We ran hybrid DFT (HSE06) on ScRhCuMg (space group F-43m) and found that its density of states within about 0.2 eV of the Fermi level is 0.508 states/eV per atom, its mean Fermi velocity is 5.823 10⁵ m/s, its shear modulus (Hill average) is 33.67 GPa, its Young's modulus (Hill average) is 91.31 GPa, its elastic constant C11 is 133.2 GPa and its elastic constant C12 is 92.01 GPa.